First-principles data

formula; space group; case; functional; remark; result
La7IrI12; R-3, No. 148; 193Ir Mössbauer resonance; r2SCAN+rVV10; -; "Ir quadrupole splitting 7.23 mm/s; electric field gradient Vzz at Ir 46.4 ×10²¹ V/m²; electric field gradient asymmetry η at the iridium nucleus 0.25"
AgZnRhF6; P-31c, No. 163; n-type carriers; r2SCAN + spin-orbit coupling; The electrons are so heavy that they may hop rather than move in bands, which the calculation assumes; "(S²σ/τ)_max at room temperature 16 ×10¹⁰ W/(m K² s); (S²σ/τ)_max at T = 600 K 19 ×10¹⁰ W/(m K² s)"
MoCr5Si2; P-4m2, No. 115; -; r²SCAN; -; energy by which the best altermagnetic configuration is favored over the best non-altermagnetic one 3.8 meV per magnetic atom
Mn0.5Mg0.5Se; P6_3mc, No. 186; random solid solution; r2SCAN+rVV10; -; "ΔE_mix 7.5 meV/atom; regular-solution coefficient of the mixing energy 0.060 eV per shared site; total spin moment per atom 0.00 μB per atom"